Calculated properties

Q: What does r2SCAN give for ScZr3C2NHF (space group R3m)?
A: The theoretical band-gap energy is 0.0 eV.

Task: estimate the r²SCAN+rVV10 result for ordered Hf0.75Zr0.25O2 (space group P-1).
Answer: magnetic moment 0.0 μ_B/atom

Q: What does r2SCAN give for a Mg2Cu3Si(10-13) slab (space group P63/mmc)?
A: The surface energy γ is 1.4 J/m2.

Task: estimate the r²SCAN+rVV10 result for the (110) surface of RaBiO3 (space group Pm-3m).
Answer: surface energy γ 0.8 J/m2